First-principles data

At the optB88-vdW level, the Zr2NbN3(10-10) surface [#164] (11.0 Å film) shows an electronic density of states near the Fermi level (within about 0.2 eV) of 0.455 states/eV per atom.
According to PBEsol, the Co2ZnSn(110) surface [#123] (8.6 Å film) has an electronic density of states near the Fermi level (within about 0.2 eV) of 0.881 states/eV per atom, a spin polarization P close to the Fermi level of -12.82 % and a max. atomic spin moment ms of 0.138 μ_B.
According to PBEsol, BaPtSi3 [#107] has an electronic density of states near the Fermi level (within about 0.2 eV) of 0.332 states/eV per atom.
According to r2SCAN, ThBi2 [P4/nmm] (remark: doubtful) has an electronic density of states near the Fermi level (within about 0.2 eV) of 0.382 states/eV per atom.
At the PBE level, the Sc2BC2(110) surface [#139] (9.4 Å film) shows an electronic density of states near the Fermi level (within about 0.2 eV) of 0.315 states/eV per atom.
According to LDA, the NiSn(010) surface [#62] (9.5 Å film) has an electronic density of states near the Fermi level (within about 0.2 eV) of 0.531 states/eV per atom.
At the PBEsol level, a (0001) film of La (about 9 Å thick) (remark: doubtful: the average over energy may be far from the value at the Fermi level itself, and can even change the other way) shows an electronic density of states near the Fermi level (within about 0.2 eV) of 2.470 states/eV per atom.
At the PBE level, 1T-TaS2 [#164] shows an electronic density of states near the Fermi level (within about 0.2 eV) of 0.466 states/eV per atom and an average Fermi velocity of 5.593 10⁵ m/s.